* NiCuGa (Cm): r²SCAN width of the hyperbolic region 0.00 eV, absorptive part ε_2 of the interband dielectric function averaged from 800 to 2500 nm 19
* CaPd₂Al₅ (Immm): r²SCAN width of the hyperbolic region 0.00 eV, absorptive part ε_2 of the interband dielectric function averaged from 800 to 2500 nm 36
* La₂Cu₃Si₅ (Ibam): r²SCAN width of the hyperbolic region 0.00 eV, absorptive part ε_2 of the interband dielectric function averaged from 800 to 2500 nm 40
* Ag₂CuIn (I4̄m2): r²SCAN width of the hyperbolic region 0.00 eV, absorptive part ε_2 of the interband dielectric function averaged from 800 to 2500 nm 9.7
* Ca₃Ag₄Al₇ (C2/m): r²SCAN width of the hyperbolic region 0.00 eV, absorptive part ε_2 of the interband dielectric function averaged from 800 to 2500 nm 49
* Sc4Ni3Au (R-3m): r²SCAN width of the hyperbolic region 0.00 eV, absorptive part ε_2 of the interband dielectric function averaged from 800 to 2500 nm 9.7
* La₃Mg₃IrAu₂ (P6̄2m): r²SCAN width of the hyperbolic region 0.00 eV, absorptive part ε_2 of the interband dielectric function averaged from 800 to 2500 nm 37
* ScRe₂ (P6₃/mmc): r²SCAN width of the hyperbolic region 0.00 eV, absorptive part ε_2 of the interband dielectric function averaged from 800 to 2500 nm 51
* Cs₂Ag₂Br₅ (P4/mmm): r²SCAN+rVV10 width of the hyperbolic region 0.79 eV, absorptive part ε_2 of the interband dielectric function averaged from 800 to 2500 nm 2.3
* YPd₄As₂ (Cmmm): r²SCAN width of the hyperbolic region 0.00 eV, absorptive part ε_2 of the interband dielectric function averaged from 800 to 2500 nm 31
* LuNiGa₂ (Cmcm): r²SCAN width of the hyperbolic region 0.00 eV, absorptive part ε_2 of the interband dielectric function averaged from 800 to 2500 nm 26
* Y₄Cu₃O₄S₄ (I4̄2m): r²SCAN width of the hyperbolic region 0.13 eV, absorptive part ε_2 of the interband dielectric function averaged from 800 to 2500 nm 0.84
* Y₂NiCu (P2₁/m): r²SCAN width of the hyperbolic region 0.00 eV, absorptive part ε_2 of the interband dielectric function averaged from 800 to 2500 nm 37
* La₂AgAu₃ (Fmmm): r²SCAN width of the hyperbolic region 0.00 eV, absorptive part ε_2 of the interband dielectric function averaged from 800 to 2500 nm 36
* Au₆Zn₈Ga (R3̄): r²SCAN width of the hyperbolic region 0.00 eV, absorptive part ε_2 of the interband dielectric function averaged from 800 to 2500 nm 25
* MgAg₄ (I4/m): r²SCAN width of the hyperbolic region 0.00 eV, absorptive part ε_2 of the interband dielectric function averaged from 800 to 2500 nm 14